orthorhombic BaPd$_5$Sn$_3$ (space group #63), spin-restricted | r2SCAN | mass density: 8.73 g/cm³ | atomization energy per atom: 4.23 eV per atom | DOS at the Fermi level: 0.39 per eV per atom
Mn6Fe7 (space group R-3m), (0001) surface | r2SCAN | ΔE_O* (r2SCAN): -1.22 eV
tetragonal Ti$_5$Te$_4$ (space group #87), (110) surface | RPBE | DFT-RPBE adsorption energy E$_{ads}$ of H: -0.47 eV
monoclinic GeMoO$_4$ (space group #12) | HSE06 | highest magnetic moment on any atom: 0.54 μB | magnetization: 0.00 T
orthorhombic CsTbCdTe$_3$ (space group #63) | r2SCAN+rVV10 | enthalpy of formation: -1.3 eV per atom
orthorhombic LiSc$_2$O$_3$ (space group #65) | r2SCAN | volume per atom: 10 Å³ per atom
defect chalcopyrite HgGa$_2$Se$_4$, (102) surface, atoms: as cut, against: GaAs | band alignment (HSE06, as a correction to r2SCAN+rVV10) | conduction-band discontinuity ΔE$_C$ with respect to GaAs (HSE06 hybrid functional): -0.34 eV | hole barrier height Φ$_h$ from GaAs (HSE06): 0.66 eV | minimum band offset relative to GaAs (HSE06): -0.34 eV
rhombohedral ZnNiPt$_2$O$_6$ (space group #146) | r2SCAN (remark: the magnetic order is undecided) | magnetic moment per atom: 0.2 Bohr magnetons per atom
Ba2Sr(AsO4)2 (space group R-3m), (0001) surface | r2SCAN | surface energy per unit area: 0.5 J m⁻²
orthorhombic CrFe$_4$ (space group #69), (101) surface | r2SCAN | surface energy per unit area: 2.4 J m⁻²
ScRhAl (space group Pnma), (101) surface, slab: large | RPBE | DFT-RPBE adsorption energy E$_{ads}$ of H: -0.416 eV | *CO adsorption energy ΔE from RPBE: -1.54 eV | DFT-RPBE adsorption energy of atomic hydrogen minus that of CO: 1.12 eV
hexagonal Sc$_5$Ge$_3$ (space group #193) | PBEsol | mass density: 4.70 g/cm³ | decomposition energy (negative if stable): -122 meV atom⁻¹ | DOS at the Fermi level: 0.59 per eV per atom
orthorhombic Gd$_7$Ni$_2$Te$_2$ (space group #44) | r2SCAN+rVV10 (remark: the magnetic order is undecided) | highest magnetic moment on any atom: 7.53 μB | magnetization: 2.16 T | modulus of the electron spin polarization P(E$_F$): 5 % | energetic preference for ferromagnetism over the lowest-lying alternative ordering: 3 meV per magnetic atom
orthorhombic YbAu$_3$ (space group #59), (011) surface | r2SCAN+rVV10 | work function Φ: 4.8 eV
orthorhombic In$_2$AlN$_3$ (space group #36) | HSE06 | magnetic moment per atom: 0.0 Bohr magnetons per atom
Zn3SeS2 (space group Cc) | r2SCAN+rVV10 | mass density: 4.62 g/cm³ | decomposition energy (negative if stable): 6 meV atom⁻¹ | atomization energy per atom: 3.24 eV per atom